DFT results

Ag(111) contact to single-layer WSi2N4 | r2SCAN+rVV10 with HSE06 band edges (remark: this method failed a lab check: a barrier's change between two contacts, against spectra) | n-type Schottky barrier: 0.591 eV | p-type Schottky barrier: 2.10 eV
P63/mmc Ti2GaC(10-10) on P42/mnm SnO2(110) | r2SCAN+rVV10 with HSE06 band edges (remark: this method failed a lab check: a barrier's change between two metals on one substrate) | n-type Schottky barrier: -0.500 eV | p-type Schottky barrier: 3.35 eV
YSi in contact with Ge(001) | r2SCAN with HSE06 band edges | n-type Schottky barrier: 0.240 eV | p-type Schottky barrier: 0.412 eV
W(110) deposited on baddeleyite-type ZrO2(001) | r2SCAN+rVV10 with HSE06 band edges | n-type Schottky barrier: 1.15 eV